First-principles data

crystal; system; method; remark; reaction energy ΔE_r with non-interacting reactants and non-interacting products [eV]
near-interface Si dangling bond (back bonds: 2 Si, 1 O) in Al2O3 on Si(001); 0.6 Å into the Si from interface 2, the lower (001) face of Si against Al2O3, total charge 0, reaction: Si• + HCl → Si-Cl + H; RPBE; "one path at one site in one model; an end point may not be fully relaxed; not checked against measurements"; 1.00